Calculated properties

At the r²SCAN level, MoCoP in Pnma shows a density ρ of 8.61 g/cm³, a formation energy with respect to competing phases of -84 meV/atom, a cohesive energy of the solid of 5.14 eV atom⁻¹ and a DOS(E_F) of 0.36 per eV per atom.
At the r2SCAN+rVV10 level, Si(HPO3)2 in P-3 shows a magnetic moment of 0.00 μB per atom.
At the r2SCAN+rVV10 level, AgTi2TaS6 in R-3 shows a magnetic moment of 0.00 μB per atom.
According to r2SCAN+rVV10, Na3BiS4 in P6_3/mmc has a formation energy from the elements of -0.92 eV atom⁻¹.
According to VASP (PBEsol with hybrid band edges), ZnTe (As doping 10^18.3/cm³, Cl doping 10^17/cm³, growth temp. 625°C, anion share 0.8) (remark: in holes, at the solubility limit) has a log₁₀(doping limit/cm⁻³) of 17.32.
At the r²SCAN level, NdNiSi2 in Cmcm shows a cell volume per atom of 17.2 Å³ per atom.
At the VASP (PBE) level, the arsenic defect in Al12Ga24N36 shows an E_t − E_v of 0.3077 eV, a hole capture barrier of 0.00511 eV, a temperature of the DLTS peak of 147 K and a radiative capture coefficient for electrons of 8.28 10⁻¹³ cm³/s.
At the r²SCAN level, TbBS3 in Pna2_1 shows a formation energy from the elements of -1.44 eV atom⁻¹.
At the VASP (PBEsol with hybrid band edges) level, boron-doped silicon grown at 1200 °C with a dopant concentration of 10^20.04 cm⁻³ shows a base-10 logarithm of the hole concentration per cm³ of 20.04, an acceptor binding energy of 0.0274 eV, a common logarithm of the compensating charge per cubic centimetre of 13.93 and a supersaturation in energy terms of 0.0511 eV.
At the VASP (PBEsol with hybrid band edges) level, MoS2 doped to 10^19.5 cm⁻³ with tantalum, grown at 925 °C in 10^−3.5 bar of hydrogen with the anion chemical potential a fraction 0.7 of the way from the anion-poor to the anion-rich limit, and subsequently annealed at 425 °C (remark: hydrogen from H2 or its compound with the anion, whichever gives it the lower chemical potential) shows a base-10 logarithm of the hole concentration per cm³ of 18.20, a log₁₀ solid solubility (cm⁻³) of 20.57 and a supersaturation in energy terms of -0.643 eV.
According to r2SCAN+rVV10, the (012) surface of NbMoO5Cl in Pm has a depth of the valence band maximum below the vacuum level in semilocal DFT of 8.27 eV and a semilocal electron affinity χ = E_vac − E_C of 6.12 eV.
According to band alignment in DD-RSH-CAM (as a correction to r2SCAN+rVV10), the (0001) face of SrCd2Br6 in P-31m (against: CdTe) has a DD-RSH-CAM barrier height Φ_e for electrons coming from CdTe of 0.68 eV, a valence band barrier ΔE_v for holes from CdTe calculated with DD-RSH-CAM of 3.05 eV and a lower of the electron and hole barriers from CdTe calculated with DD-RSH-CAM of 0.68 eV.